First-principles data

formula & symmetry & system & functional & remark & result & expt. \\
\hline
CuOSY (11-20) surface & R3m & 5.7-Å-thick slab & HSEsol & - & calculated smallest direct gap 2.705 eV & - \\
B2NbTi (010) surface & Amm2 & 4.9-Å-thick slab & r2SCAN+rVV10+SOC & - & calculated band gap 0.00 eV & - \\
Ge3N8Si3 & P-6 & - & WC & - & calculated widest gap near the Fermi level 2.901 eV; calculated gap between filled and empty levels 2.901 eV & - \\
HfO4Zr (010) surface & Pmmn & 7.1-Å-thick slab & r2SCAN & - & electron affinity 2.09 eV & - \\
Al3As2Sb & I-4m2 & neutral Sb vacancy (V_{Sb}), 30-atom supercell, referenced to the pure elements & LAK & doubtful: it includes the strain energy of another functional's geometry & formation energy 2.80 eV & - \\
CN3Ti4 & Cmmm & neutral Ti vacancy (V_{Ti}) (next to 1 C and 5 N), supercell of 32 atoms & PBEsol & - & density of states within about 0.4 eV of the Fermi level 0.306 states/eV per atom & - \\
BaSr3 & Fm-3m & - & r2SCAN & - & volume 57.8 Å³ per atom & - \\
Cu3Sn & Pmmn & (100) surface, 4.3 Å film & PBEsol & - & work function 4.54 eV & - \\
IrLi & P-6m2 & - & LDA & doubtful & mean Fermi velocity 5.407 10⁵ m/s & - \\
CoFe (11-20) surface & R-3m & 5.0-Å-thick slab & PBEsol & - & largest spin moment on one atom 2.883 μB & - \\
Al2AsP (100) surface & Pmn21 & 5.9-Å-thick slab & HSEsol & - & electron affinity 5.05 eV & - \\
BiPb (110) surface & P4/mmm & 10.0-Å-thick slab & PBEsol & - & work function 3.65 eV & - \\
H3LaO3 & P63/m & - & LDA & - & formation energy -2.25 eV per atom & formation enthalpy -1410 kJ/mol (298.15 K) \\
PbSn4Se5 & I4/mmm & (100) surface, 4.2 Å film & PET-OMat-S (machine-learned potential) & - & surface energy 0.14 J/m² & - \\
PtSe4Sn & - & free-standing 2D crystal & PBEsol & - & ionization potential 5.45 eV & - \\
Hf2ZrTa3N6 & P-62m & - & PBE & - & volume 11.3 Å³ per atom & - \\